DFT results

Calculations on HgCd4S5 [R3m] with PET-OMat-S (machine-learned potential) yield an enthalpy of formation of -0.54 eV atom⁻¹. With GGA-PBEsol, we obtain for Ti2IrPtSi4 [Pm] a DOS near E_F (about ±0.2 eV) of 0.448 states/eV per atom.